Simulation summary

A Te(Sb) center in gallium aluminum antimonide GaAlSb2 (C222) (16.7% Te doping) was studied in hybrid DFT (HSE06), where its density of states within about 0.4 eV of the Fermi level equals 0.310 states/eV per atom. A neutral W-on-Ti antisite (site 2 of 4) in WTi8CrC10 (C2/m) (40-atom cell) was studied in r²SCAN+rVV10, where its density of states within about 0.4 eV of the Fermi level equals 0.248 states/eV per atom, its spin polarisation near the Fermi level equals 2.91 %, its net spin moment of the cell equals 4.564 μB and its largest spin moment on one atom equals 2.141 μB. Within DFT (PBEsol), a neutral B(i) center in SnLa8Sb3Te4 (R-3m) (supercell size: 32 atoms) is found to have a density of states within about 0.4 eV of the Fermi level of 0.427 states/eV per atom. A Pd(Ag) center in silver nickel gallium fluoride Ag2NiGaF8 (Cmmm) (1/4 substitution) was studied in hybrid DFT (HSE06), where its density of states within about 0.4 eV of the Fermi level equals 0.025 states/eV per atom, its spin polarisation near the Fermi level equals 28.04 %, its net spin moment of the cell equals 1 μB and its largest spin moment on one atom equals 1.786 μB. An O(F) center (5-fold site) in francium copper fluoride Fr2CuF5 (P4/mmm) (5% O doping) was studied in DFT (PBEsol) (remark: doubtful: the cells may differ in a second way, such as a distortion that only some of them made, so their differences needn't come from the stated change), where its density of states within about 0.4 eV of the Fermi level equals 0.281 states/eV per atom, its spin polarisation near the Fermi level equals 66.50 %, its net spin moment of the cell equals 2.995 μB and its largest spin moment on one atom equals 1.043 μB. the yttrium platinum nickel germanide Y2Pt3NiGe4 (C222) was studied in DFT (r2SCAN), where its density of states within about 0.4 eV of the Fermi level equals 0.514 states/eV per atom. A neutral Ga-on-Sn antisite in Ga5AlSn (P4/mmm) (28-atom cell) was studied in HISS, where its density of states within about 0.4 eV of the Fermi level equals 0.334 states/eV per atom. Within r²SCAN+SOC, a neutral H(i) center in La3IrAu intermetallic (Cmcm) (supercell size: 30 atoms) is found to have a density of states within about 0.4 eV of the Fermi level of 0.848 states/eV per atom. A neutral Va(Si) center (site 2 of 3) in Ge3Si3C2 (Pmm2) (supercell size: 32 atoms) was studied in DFT (r2SCAN), where its density of states within about 0.4 eV of the Fermi level equals 0.137 states/eV per atom. A neutral Va(Cu) center (site 2 of 2) in BaNiCu2 intermetallic (R3m) (supercell size: 32 atoms) was studied in DFT (PBEsol), where its density of states within about 0.4 eV of the Fermi level equals 0.599 states/eV per atom. Within TM, the niobium palladium germanide NbPdGe (P-62m) is found to have a density of states within about 0.4 eV of the Fermi level of 0.717 states/eV per atom. Zr4CoCu3 (Pmm2) was studied in DFT (PBEsol), where its density of states within about 0.4 eV of the Fermi level equals 0.989 states/eV per atom. A Sb(Si) center in scandium copper silicide ScCu2Si (Cmcm) (1/8 substitution) was studied in DFT (PBEsol), where its density of states within about 0.4 eV of the Fermi level equals 0.397 states/eV per atom. Within DFT (r2SCAN), Hf3Ir5 intermetallic (Pbam) is found to have a density of states within about 0.4 eV of the Fermi level of 0.384 states/eV per atom. Within hybrid DFT (HSE06), a neutral C(i) center in Ca4Cu3Zn intermetallic (Pmm2) (supercell size: 32 atoms) is found to have a density of states within about 0.4 eV of the Fermi level of 0.454 states/eV per atom. An In(Ga) center in hexagonal GaTe (1/16 substitution) was studied in DFT (LDA), where its density of states within about 0.4 eV of the Fermi level equals 0.043 states/eV per atom. Within vdW-DF2, CaPdAu intermetallic (C2/m) is found to have a density of states within about 0.4 eV of the Fermi level of 0.365 states/eV per atom. the lanthanum aluminum silicide La2AlSi (Amm2) was studied in MS1, where its density of states within about 0.4 eV of the Fermi level equals 0.801 states/eV per atom. Within DFT (r2SCAN), an Au(Co) center in CoNi3Al4 intermetallic (Pmmm) (1/4 substitution) is found to have a density of states within about 0.4 eV of the Fermi level of 0.405 states/eV per atom, a spin polarisation near the Fermi level of -12.43 %, a net spin moment of the cell of 3.293 μB and a largest spin moment on one atom of 1.082 μB. An Al(In) center (10-fold site) in Ba4SrIn6 intermetallic (P-6m2) (1/18 substitution) was studied in OFR2, where its density of states within about 0.4 eV of the Fermi level equals 0.690 states/eV per atom. Within r²SCAN+SOC, Ca2Pt3CuGa4 intermetallic (P-4m2) is found to have a density of states within about 0.4 eV of the Fermi level of 0.446 states/eV per atom. Hf substituting for Y in Y2Sc6O (Fm-3m) (1 in 8) was studied in MS-PBEl, where its density of states within about 0.4 eV of the Fermi level equals 1.434 states/eV per atom. Within DFT (r2SCAN), CaCuO2 (Cmmm) is found to have a density of states within about 0.4 eV of the Fermi level of 0.272 states/eV per atom. Within SOGGA, Lu4Se3S (Pm-3m) is found to have a density of states within about 0.4 eV of the Fermi level of 0.408 states/eV per atom and an energy of mixing from LuS and LuSe in the Fm-3m structure of 21.24 meV/atom.